DFT results

Within r2SCAN meta-GGA, ordered Hf0.5Ti0.5Fe [P4/mmm] is found to have an incompressibility of 191 GPa.

NbRuGe (niobium ruthenium germanide) [Pnma] was studied in r2SCAN meta-GGA, where its incompressibility equals 219 GPa.